Calculated properties

compound  space group  case  method  remark  result
C dangling bond (backed by three Si, a C adatom on the hollow site) near the interface of SiO2 on the polar faces of 4H-SiC (model 3)  -  0.4 Å into the amorphous SiO2 from interface 1, the Si face, (0001), of 4H-SiC against SiO2  hybrid DFT (HSE06)  one site in one model; this method missed its lab check  +1/0 trap level above the valence band edge of 4H-SiC 0.16 eV; +1/0 defect level measured down from the conduction-band bottom of 4H-SiC 2.98 eV; (+1/0) charge transition level above the VBM of amorphous SiO2 2.69 eV; EC − Et (+1/0, a-SiO2) 4.78 eV; 0/-1 trap level above the valence band edge of 4H-SiC 2.13 eV; 0/-1 defect level measured down from the conduction-band bottom of 4H-SiC 1.00 eV
(110)-oriented germanium in which every top surface atom carries one H atom  -  etch step (*Ge)(*GeH)2GeH + H2O(g) + H2O(g) → (*Ge)(*GeH)GeH(OH) + *GeH2 + H2O(g) (H2O breaking the Ge-Ge chain bond, with a second H2O as the proton's relay), 1.36 nm² cell  HSE06-D3(BJ)//r2SCAN+rVV10  not checked against measurements  E(slab with both reactants co-adsorbed) − E(slab) − ΣE(isolated molecules) -0.49 eV; energy of the separated products relative to the separated reactants 1.05 eV; relative energy of the adsorbed product state (separated reactants = 0) 0.75 eV; desorption energy of the gas-phase product 0.31 eV
zinc-blende GaAs  F-43m, No. 216  molybdenum interstitial, charge 0, atom: Ga with 4 As at 2.41 to 2.50 Å and 1 Mo at 2.56 Å, 2.6 Å from the defect  DFT (r2SCAN)  -  Ga Bader charge q (ground state) 0.60 e; change in Ga Bader charge relative to the perfect crystal -0.07 e
the gas-phase dissociation Mo(NH2)2 → Mo(NH2) + NH2  -  -  r2SCAN-D4//ωB97X-D3(BJ)  not checked against measurements; a structure keeps a stray imaginary mode  ΔE_diss(0 K) 3.48 eV
pseudomorphic Ru on Ti(0001)  -  -  r2SCAN+rVV10  this method missed its lab check on wetting; the slab's magnetism may be an artefact; includes a change of the substrate itself  incremental formation energy per atom of layer 1 vs. unstrained bulk metal (negative values indicate wetting) -0.35 eV; formation energy per atom of monolayer 2 relative to the unstrained bulk metal 1.07 eV; Δγ for the first monolayer, bulk-metal reference -0.75 J m-2; Eb(1 ML) = (E_slab + N E_atom − EML/slab)/N 7.02 eV; energy per atom to bury the first monolayer beneath the top substrate layer -0.22 eV
surface-hydroxylated m-HfO2(-111) (2.3 OH_t and 2.3 OH_br per nm²)  -  Si atom (in C3H9Si; bonded to 3 C, and to O of the surface) of the adsorbed product of the step O-H* + SiMe3(NMe2) → O-SiMe3* + HNMe2, coverage 0.76 per nm²  PBEsol ΔSCF on r2SCAN+rVV10 geometries  not checked against measurements; the product may have lower forms  Si 2p3/2 core-level shift relative to Si bonded to N and 3 C in gas-phase SiMe3(NMe2) 0.02 eV
interstitial O2 molecule in amorphous In-Ga-Zn oxide (In:Ga:Zn = 1:1:4)  -  at a site beside a void where it rests at charge 0 as a triplet O2 molecule, with O bonded to Zn at 2.48 Å, and O bonded to no metal, Fermi level at the conduction band minimum, against O2 gas  DD-PBE0  a learned potential made the glass; not checked against measurements, and a related check on crystals missed; without dispersion; one site in one model  formation energy in charge state 0 1.02 eV; formation energy in charge state -1 -0.02 eV; formation energy in charge state -2 -0.88 eV
PdSn3  Cmce  r2SCAN structure, axes b < c < a  HSE06 + Boltzmann transport with a constant mean free path  the same calculation in r2SCAN missed its lab check  ordinary low-field Hall coefficient RH for B ∥ a at 295 K (negative for electrons) -5.34 ×10⁻¹⁰ m³/C; ordinary RH (B ∥ b, B → 0, 295 K) 2.70 ×10⁻¹⁰ m³/C; ordinary Hall coefficient R0 in the low-field limit (T = 295 K, H ∥ c, negative for electrons) -2.24 ×10⁻¹⁰ m³/C; ordinary Hall coefficient R0 in the weak-field limit at 295 K, averaged over directions (negative for electron-like carriers) -1.63 ×10⁻¹⁰ m³/C
pair of neutral Mo and Pb atoms in vacuum  -  lowest electronic state found, relative to the separate atoms  scalar-relativistic PBE0  not checked against measurements  interatomic potential at 0.4 Å 7846.0 eV; interatomic potential at 0.45 Å 5482.0 eV; interatomic potential at 0.5 Å 3932.5 eV; interatomic potential at 0.6 Å 2175.0 eV; interatomic potential at 0.7 Å 1270.0 eV; interatomic potential at 0.8 Å 755.4 eV
Cu/Ni(2 ML)/Cu(100) with the overlayer pseudomorphic, single adatom  -  -  RPBE  the same calculation in r2SCAN+rVV10 missed its lab check on metal adatoms; the added element's arrangement is assumed  energy of adsorption from the free atom (negative for stable adsorption) -2.832 eV
c-Si  -  defect pair of a fluorine interstitial and the vacancy, charge 0, spin 1/2, about Cs symmetry, nucleus: F with 1 Si at 1.64 Å, part of the defect, 2.88 Å from the atom with the most spin  PBEsol on HSE06 geometries  in a test radical the isotropic part was over 25% off the all-electron value  isotropic part of the fluorine-19 hyperfine coupling 83.1 MHz; ¹⁹F axial hyperfine parameter (A∥ − a_iso)/2 10.7 MHz
amorphous Ga2O3  -  Ga atom (with a share of the trapped electrons; neighbours O at 1.97, 1.99, 1.99, 2.11 and 2.24 Å; nearest metal Ga at 2.67 Å; 1.61 Å from the defect) at an O vacancy (charge 0; the missing O was bonded to 3 Ga; nearest metals Ga at 1.5 Å, Ga at 1.6 Å, Ga at 2.2 Å, Ga at 3.4 Å and Ga at 3.5 Å)  DFT (r2SCAN)  such values missed their lab check; a learned potential made the glass; the sign means little, as η is near 1  quadrupole interaction constant C_Q of the ⁷¹Ga nucleus -11.4 MHz; EFG asymmetry parameter η 0.93
elementary step CHNH2* → CHNH* + H* on the N-terminated (10-11) surface of ε-phase TaN  -  -  harmonic transition-state theory on r2SCAN+rVV10//rev-vdW-DF2  the same calculation in rev-vdW-DF2 missed its lab check on barriers  log10(k1/s⁻¹), forward step, T = 200 °C 6.0; log10(k1/s⁻¹), forward step, T = 300 °C 7.2; log10(k1/s⁻¹), forward step, T = 400 °C 8.0; log10(k_rev/s⁻¹) at 300 °C, per site at unit coverages -6.6
atomic Cl adsorbed on Al-terminated θ-CuAl2(001) precovered with 10.9 N per nm²  -  1.46 nm² cell  r2SCAN+rVV10//rev-vdW-DF2  the same calculation in rev-vdW-DF2 missed its lab check on clean surfaces; the surface itself rearranges; may include a further rebuilding of the surface  binding energy to the surface (negative if bound) -3.91 eV; shift in adsorption energy vs. the clean surface (positive if weaker) 0.00 eV
am-SiO2 with a surface OH concentration of 4.1 per nm²  -  surface O atom (bonded to Si, and to C of the adsorbate; accepting an H bond from O; 0.4 Å below the adsorbate-free surface's top heavy atom) beside reacted CH2 (turned into CH3 (with H from the slab, on O)), coverage 0.69 per nm²  r2SCAN on r2SCAN+rVV10 geometries  one small patch, and a learned potential made the glass; the surface is metastable, as it has a lower form; other products may be lower  ground-state q_Bader(O) -1.39 e; Bader charge of O with the core hole (hole charge included) -0.78 e
N_O defect in amorphous InGaZnO4 with a low mass density of 5.24 g cm⁻³  -  at an O site originally bonded to Ga at 1.81 Å, Ga at 1.86 Å, Zn at 2.00 Å  hybrid DFT (HSE06)  a learned potential made the glass; not checked against measurements, and a related check on crystals missed; one site in one model  ΔE for filling V_O with ½N2 (q = 0 → -1, EF = E_CBM, negative if favorable) 1.03 eV; ΔE for filling V_O with ½N2 (q = +2 → -1, EF = E_CBM, negative if favorable) -0.19 eV
B82-Zr2Al  P63/mmc  r2SCAN structure  LAK + Boltzmann transport with a constant mean free path  the same calculation in r2SCAN missed its lab check  Hall carrier concentration nH at 295 K (from the magnitude of the mean RH) 4.27 ×10²² cm⁻³; Hall mobility per nm of mean free path at 295 K 1.13 cm²/(V s)
a free-standing (110) film of 2 cation layers cut from tetragonal (P42/nmc) ZrO2  -  indexed on a 3.6 × 3.6 × 5.2 Å cell, with 2 × (O replaced by 2 F) on each face per 26 Å² cell  HSE06 on r2SCAN+rVV10 geometries  not checked against measurements; the film left that phase as it relaxed, and what it became depends on the search  surface excess energy per unit area, averaged over the top and bottom surfaces and referenced to the crystal and free HF and H2O at 0 K -1.485 J m-2; E_form referenced to monoclinic P21/c bulk and free molecular HF and H2O at 0 K -1130.3 meV per cation; magnitude of the vacuum-level step across the film 0.00 eV
bond cleavage in SiICH3* yielding CH3* and SiI* on a hexagonal MoSi2(10-11) surface terminated by Si atoms  -  -  RPBE//rev-vdW-DF2  not checked against measurements  reaction energy with each species adsorbed separately -0.31 eV
N_O in amorphous In-Ga-Zn-O (In:Ga:Zn = 2:1:3)  -  at an O site originally bonded to Zn at 1.89 Å, In at 2.05 Å, In at 2.12 Å  HSE06 (relaxed in HSE06)  a learned potential made the glass; not checked against measurements, and a related check on crystals missed; the RPA puts such levels lower in energy; one site in one model  (1+/1-) CTL below the CBM 0.21 eV
H-covered Si(001)-2×1, strained by +1.5% in its plane  -  neutral Sn atom on Si's site, 2.44 nm² cell  r2SCAN+rVV10  -  mean length of the Sn atom's bonds to the host (in the top atomic layer) 2.60 Å; mean length of the Sn atom's bonds to the host (in the second atomic layer) 2.58 Å; mean length of the Sn atom's bonds to the host (in the third atomic layer (between the dimer rows)) 2.58 Å; mean length of the Sn atom's bonds to the host (in the third atomic layer (under a dimer row)) 2.55 Å; mean length of the Sn atom's bonds to the host (in the fourth atomic layer (between the dimer rows)) 2.57 Å; mean length of the Sn atom's bonds to the host (in the fourth atomic layer (under a dimer row)) 2.52 Å
Sn-substituted HfO2 with the tetragonal P42/nmc structure and an Sn cation fraction of 6.25%  -  stress-free, one quasi-random Hf30Sn2O64 cell  r2SCAN+rVV10  not checked against measurements  short lattice constant of the pseudocubic cell 5.056 Å; middle pseudocubic lattice parameter 5.057 Å; longest pseudocubic lattice parameter 5.204 Å
Re7B3  P63mc, No. 186  r2SCAN structure  hybrid DFT (HSE06)  -  Fermi velocity averaged over the Fermi surface 3.85 ×10⁵ m/s
monoclinic (P21/c) Hf0.5Zr0.5O2 with Gd on 3.12% of the cation sites, Ga on 3.12% of the cation sites and compensating vacancies on 1.56% of the O sites  -  stress-free, one quasi-random Hf15Zr15GdGaO63 cell  DFT (PBEsol)  not checked against measurements  short lattice constant of the pseudocubic cell 5.123 Å; middle pseudocubic lattice parameter 5.192 Å; longest pseudocubic lattice parameter 5.292 Å